Si (space group Fd-3m), N on Si's site at the intrinsic stacking fault on (111), charge +1 by HSE06 on r2SCAN geometries (VASP) (remark: not checked against measurements) => segregation energy (on the site nearest the fault plane, negative if bound) 0.018 eV, segregation energy (on the lowest site near the fault, negative if bound) 0.001 eV
thermal ALD of Mo3Si on Si-terminated Mo3Si(110) using Mo(C6H6)2, SiCl4 and H2 in sequence, doses: 10 Pa for 2 s then 100 Pa for 10 s then 100 Pa for 10 s, with 5 s purges by a mean-field microkinetic model on r2SCAN+rVV10//rev-vdW-DF2 (worse than guessing on published processes) (remark: this model missed its lab check; the model has no sink for the precursor's carbon, so any that stays limits growth; some by-products' volatility is assumed; no growth of Mo3Si, with solid SiC favoured; that may be false, as this functional puts deposition too far uphill; the lack of growth may be false, as a ligand can't leave in the model) => net Mo growth per cycle (200 °C) 0.00 atoms/nm², net Si growth per cycle (200 °C) 0.00 atoms/nm²
the reaction SiHF* → SiF* + H* on Si-terminated C49-TiSi2(021) (axes a < c < b) by harmonic transition-state theory on optB88-vdW//rev-vdW-DF2 (remark: the same calculation in rev-vdW-DF2 missed its lab check on barriers) => log10 of the forward rate constant in s⁻¹ (200 °C) 9.8, log10 of the forward rate constant in s⁻¹ (300 °C) 10.4, log10 of the forward rate constant in s⁻¹ (400 °C) 10.8, log10 of the backward rate constant in s⁻¹ (300 °C, per site at unit coverages) 6.9
W(110) (clean surface), reaction HfI4 → HfI3* + I* at a full inhibitor layer of butanethiol (bound by BuSH → C4H9* + S* + ½ H2; 2.7 per nm²), less one molecule per cell,, cell footprint 1.48 nm², gas pressure set to 10 Pa by transition-state theory on r2SCAN+rVV10 (remark: not checked against measurements; from a constrained structure, not a true saddle; the inhibitors move aside, over an unknown barrier; with estimated vibrations) => Arrhenius activation energy of the reaction from the adsorbed state (250 °C) 0.15 eV, log10 of the prefactor of the reaction from the adsorbed state in s⁻¹ (250 °C) 13.1, log10 of the rate constant of the reaction from the adsorbed state in s⁻¹ (250 °C) 11.7, log10 of the reverse rate constant in s⁻¹ (250 °C) 11.7, log10 of the forward rate per site in s⁻¹, ignoring the reverse reaction (250 °C) 3.9
potassium interstitial in amorphous WO3, net charge +1, Fermi energy at midgap, cell average over ground-state sites by DD-PBE0 on r2SCAN geometries (remark: not checked against measurements; a learned potential made the glass) => solution energy (against a free K atom) -6.15 eV
anatase TiO2, Si incorporated on the O sublattice (Si_O) by DFT (r2SCAN) => distance from the Si atom to its nearest neighbour, O (charge +6) 1.69 Å, displacement of the Si atom from the lattice site (charge +6) 1.86 Å, distance from the Si atom to its nearest neighbour, O (charge +4) 1.68 Å, displacement of the Si atom from the lattice site (charge +4) 1.86 Å
the gas-phase ion-pair formation e⁻ + BH2Et → BH2⁻ + C2H5⁺ + e⁻ by B2GP-PLYP-D3(BJ)//ωB97X-D3(BJ) (remark: not checked against measurements; a ground state's spin is unsure) => thermochemical threshold energy at 0 K 12.19 eV
wurtzite AlN with Zr on 6.25% of the cation sites and compensating vacancies on 2.08% of the cation sites, (0001) film at 0% biaxial strain, one quasi-random Al44Zr3N48 cell by HSE06 on r2SCAN+rVV10 geometries (remark: this method missed its lab check) => calculated band gap (counting any defect levels) 3.71 eV
ZnTe, F incorporated on the Te sublattice (F_Te) by hybrid DFT (HSE06) (remark: spin-orbit coupling matters here, and is left out; this method missed its lab check) => transition level above valence band (+1/-1) 1.39 eV, transition level below conduction band (+1/-1) 0.93 eV
the reaction Ru(cymene)(tmm)* + O* → Ru(tmm)* + cyclo[C(CH(CH3)2)CH(O)CHC(CH3)CHCH]* on Ru(0001), cymene: p-cymene, tmm: trimethylenemethane by harmonic transition-state theory on rev-vdW-DF2 (remark: this method missed its lab check on barriers; the path may rise further; only an estimate, as no saddle converged) => log10 of the forward rate constant in s⁻¹ (200 °C, per site at unit coverages) -12.6, log10 of the forward rate constant in s⁻¹ (300 °C, per site at unit coverages) -7.9, log10 of the forward rate constant in s⁻¹ (400 °C, per site at unit coverages) -4.6, log10 of the backward rate constant in s⁻¹ (300 °C, per site at unit coverages) -20.8
gas-phase reaction SiH2(NHtBu)2 + H2O → SiH2(NHtBu)(OH) + tBuNH2 by transition-state theory on PBE0-D3(BJ) (remark: not checked against measurements; the barrier from the reactants' complex may be much higher) => log10 of the rate per molecule in s⁻¹ under 100 Pa of the co-reactant (200 °C) -5.4, log10 of the rate per molecule in s⁻¹ under 100 Pa of the co-reactant (300 °C) -4.1, log10 of the rate per molecule in s⁻¹ under 100 Pa of the co-reactant (400 °C) -3.2
Al (space group No. 225), O atoms randomly occupying interstitial sites, 2.9 for every 100 atomic sites of the perfect crystal by r2SCAN on PBEsol geometries => rough share of the projected density of states at the Fermi level (on Al) 98 %, rough share of the projected density of states at the Fermi level (on O) 2 %